BeZn3HgSe5 (space group P1), carriers: electrons
functional: a thermal average over PBEsol's bands (fitted to HSE06's)
electrons' conductivity mass on HSE06's bands: 0.158 mₑ

SnCaLi2GeTe4 (space group Cm)
functional: r2SCAN, on the structure from r2SCANh
electronic permittivity in r2SCAN: 11.38

CsKCl (space group R3m), spin-orbit: if heavy
functional: phonons alone in r2SCAN, at 300 K
phonon-limited resistivity at 300 K in r2SCAN, with any correction for spin-orbit coupling: 15.99 μΩ cm
mean free path of electrons at 300 K in r2SCAN, with any correction for spin-orbit coupling: 35.7 nm

Au3Rb4Br (space group Im-3m)
functional: DFT (r2SCAN)
net magnetic moment: 0.00 μB/atom

ordered ZnIn0.75Al0.25PTe (space group R3m), (10-17) surface
functional: DFT (r2SCAN)
remark: may be polar
surface energy: 0.65 J/m2

ScAu2LuSe4 (space group P2_1/c)
functional: r2SCANh
calculated band gap: 2.28 eV

Sn4As3 (space group R-3m)
functional: DFT (r2SCAN)
width of the hyperbolic range of photon energy: 0.00 eV
chroma C*: 1
lightness L*: 90
redness a*: -1
yellowness b*: -1
least plasma energy over polarisations: 3.77 eV

Ti4N3 (space group P2/c), (121) surface
functional: DFT (r2SCAN)
work function: 3.06 eV

Zr4P3Te (space group P-6m2)
functional: DFT (r2SCAN)
density: 6.05 g/cm³
energy above competing phases: 13 meV/atom
cohesive energy: 5.85 eV/atom
states at Fermi level: 0.35 per eV per atom

CoCuO2 delafossite, element: O, hole: whole
functional: r2SCAN, with a whole hole
first inflection of the O K edge with a whole hole: 531.0 eV
first peak of the O K edge with a whole hole: 531.5 eV
cross-section at the first peak of the O K edge with a whole hole: 1.536 Mb
tallest peak of the O K edge with a whole hole: 531.5 eV

Ga2GeTe (space group I-42d), gap: HSE06, wavelength: 1550, thickness: 500
functional: r2SCAN with independent particles and HSE06's gap, at 1550 nm
refractive index at 1550 nm, if that lies below the direct gap: 3.64
birefringence at 1550 nm, if that lies below the direct gap: 0.031

HgGeSe3 (space group P222_1)
functional: hybrid DFT (HSE06)
calculated least direct gap: 1.59 eV

MgCo2O4 (space group Pnma)
functional: r2SCAN, Reuss's bound at 300 K
Reuss bulk modulus at 300 K by r2SCAN: 223.5 GPa

YBi2O3Cl3 (space group P4/nmm)
functional: hybrid DFT (HSE06)
net magnetic moment: 0.00 μB/atom

Cd2Hf2C3N8 (space group R-3m)
functional: DFT (r2SCAN)
formation energy: -0.62 eV/atom

K2OsO2F4 (space group I4/mmm)
functional: r2SCAN+rVV10
bulk modulus: 25 GPa

GeSb2 (space group P-3m1)
functional: r2SCAN+rVV10
density: 6.63 g/cm³
energy above competing phases: 126 meV/atom
cohesive energy: 3.09 eV/atom
states at Fermi level: 0.45 per eV per atom

LaBN2 (space group P21), (11-1) surface
functional: r2SCAN+rVV10
surface energy: 1.36 J/m2

BaTeF6 (space group P-1), gap: G0W0
functional: the Bethe-Salpeter equation (on r2SCAN's bands)
binding energy of the lowest singlet exciton by the Bethe-Salpeter equation: 1.392 eV
height of the first bright exciton above the lowest singlet: 90 meV
separation of the lowest singlet from the first that isn't dark: 90 meV
total oscillator strength of the first bright exciton: 1.59 per nm³
best-polarised oscillator strength of the first bright exciton: 4.8 per nm³
height of the lowest singlet exciton above the lowest triplet: 1245.0 meV

PtTe4 (space group P4/m), (100) surface
functional: r2SCAN+rVV10
surface energy: 0.22 J/m2

HgGa2SiAs4 (space group I-42m)
functional: DFT (r2SCAN)
bulk modulus: 70 GPa

Al16Ba8O31 (space group P312)
functional: DFT (r2SCAN)
formation energy: -3.27 eV/atom

Sr2Na2K5Te3 (space group P-3m1)
functional: r2SCAN+rVV10
shear modulus: 4 GPa
Young's modulus: 9 GPa

Ga3SrBa (space group Cmcm)
functional: DFT (r2SCAN)
resistivity at 300 K of a square wire 8 nm wide in r2SCAN, with any correction for spin-orbit coupling: 89.3 μΩ cm
Drude lifetime of the electrons at 300 K in r2SCAN, with any correction for spin-orbit coupling: 6.3 fs
phonon-limited resistivity at 77 K by Ziman's formula in r2SCAN, with any correction for spin-orbit coupling: 31.76 μΩ cm
plasma energy in r2SCAN, with any correction for spin-orbit coupling: 2.21 eV
rise of the phonon-limited resistivity with temperature at 300 K in r2SCAN, with any correction for spin-orbit coupling: 0.347 % per K
ratio of the highest to the lowest resistivity by direction: 13.92

B-type Dy2O3
functional: the Bethe-Salpeter equation (on r2SCAN's bands)
binding energy of the lowest singlet exciton by the Bethe-Salpeter equation: 0.685 eV
height of the lowest singlet exciton above the lowest triplet: 44.8 meV
best-polarised oscillator strength of the first bright exciton: 0.5 per nm³
total oscillator strength of the first bright exciton: 0.15 per nm³
separation of the lowest singlet from the first that isn't dark: 42 meV
height of the first bright exciton above the lowest singlet: 170 meV

RuMo2TiU8 (space group Pmmm)
functional: DFT (LDA)
shear modulus: 112 GPa
Young's modulus: 283 GPa

GaCo4Y (space group Cmmm), (041) surface
functional: DFT (r2SCAN)
work function: 3.90 eV

ScAlB2O6 (space group R-3)
functional: G₀W₀@r2SCAN
calculated least direct gap by G0W0 with spin-orbit coupling: 8.28 eV
calculated excess of the least direct gap over the band gap by G0W0 with spin-orbit coupling: 0.32 eV

DyCsS2 (space group R-3m)
functional: the Bethe-Salpeter equation (on r2SCAN's bands)
binding energy of the lowest singlet exciton by the Bethe-Salpeter equation: 0.348 eV
height of the lowest singlet exciton above the lowest triplet: 93.7 meV
best-polarised oscillator strength of the first bright exciton: 0.6 per nm³
total oscillator strength of the first bright exciton: 0.40 per nm³
separation of the lowest singlet from the first that isn't dark: 0.000 meV
height of the first bright exciton above the lowest singlet: 0.000 meV

OsHoB2 (space group Pnma)
functional: DFT (r2SCAN)
spread of the superconducting gap over the Fermi surface in r2SCAN: 46 %
coherence length without defects in r2SCAN: 50 nm
London penetration depth without defects in r2SCAN: 131 nm
product of λ and the phonons' mean square energy in r2SCAN: 910 meV²
logarithmic mean energy of the phonons that couple in r2SCAN: 23.8 meV
thermodynamic critical field at 0 K: 39 mT

Co3P (space group P4/nmm)
functional: DFT (PBEsol)
bulk modulus: 242 GPa

CsInWO4BrCl (space group P-1)
functional: DFT (r2SCAN)
lattice thermal conductivity in its best direction at 300 K by the Boltzmann equation in r2SCAN: 0.70 W/(m K)